Simulation summary

| crystal | symmetry | system | method | remark | result |
|---|---|---|---|---|---|
| amorphous In-Ga oxide (In:Ga = 1:5) | - | In atom (bonded to 5 O; 2.91 Å from the defect) at an O vacancy (charge +2; the missing O was bonded to 3 Ga; nearest metals Ga at 1.6 Å, Ga at 2.0 Å, Ga at 2.1 Å, In at 2.9 Å and Ga at 3.6 Å) | HSE06 on r²SCAN geometries | such values missed their lab check, which had only other elements; a learned potential made the glass | indium-115 quadrupolar coupling C_Q 265 MHz |
| α-aluminum(III) oxide | R-3c | C<sub>O</sub>-Si<sub>Al</sub> pair, charge state -3 | r²SCAN | such values missed their lab check | O 1s binding-energy shift from the defect-free crystal in the initial-state approximation (average of 2 atoms 2.1 Å from the defect center) -0.59 eV; initial-state O 1s core-level binding-energy shift relative to the perfect crystal (single atom 2.6 Å from the defect center, lower value of the 2 inequivalent sites at that distance) -2.48 eV; initial-state ΔE<sub>B</sub>(O 1s) w.r.t. perfect crystal (one atom at r = 2.6 Å from defect center, higher-valued of 2 site types at this r) -2.34 eV; O 1s binding-energy shift from the defect-free crystal in the initial-state approximation (average of 2 atoms 2.9 Å from the defect center) -1.60 eV; initial-state O 1s core-level binding-energy shift relative to the perfect crystal (single atom 3.0 Å from the defect center, lower value of the 2 inequivalent sites at that distance) -2.09 eV; initial-state ΔE<sub>B</sub>(O 1s) w.r.t. perfect crystal (one atom at r = 3.0 Å from defect center, higher-valued of 2 site types at this r) -1.63 eV |
| amorphous In-Ga-Zn oxide (In:Ga:Zn = 4:1:1) | - | Zn atom (bonded to 4 O; 2.28 Å from the defect) at interstitial H (charge -1; as a hydroxyl; nearest metals Zn at 2.3 Å, In at 2.6 Å, In at 2.6 Å, Zn at 2.9 Å and In at 3.0 Å) | r²SCAN | not checked against measurements; a learned potential made the glass; it may ionize in a larger cell; metals trap two of the electrons, and in HSE06 such forms are almost never as stable as charge +1; without the cell's charged background, about 0.2 eV higher per unit of positive charge; with the core hole its sign may differ | initial-state Zn 1s core-level binding energy shift relative to the Zn average in the defect-free film 0.30 eV; initial-state Zn 1s core-level binding energy shift relative to the same atom in the defect-free structure 0.13 eV |
| Si | Fd-3m | V on Si's site at the extrinsic stacking fault on (111), charge +1 | r²SCAN | an electronic state is unsure; the charge may not stay on the guest; the cell has no gap, so the charge may not stay on the guest | vanadium Bader net charge at the nearest site to the fault plane 0.94 e; nearest-neighbour distance of V at the site closest to the fault plane 2.439 Å; QTAIM charge of V at a site remote from the fault 0.92 e; shortest bond length of V in the bulk-like region away from the fault 2.438 Å |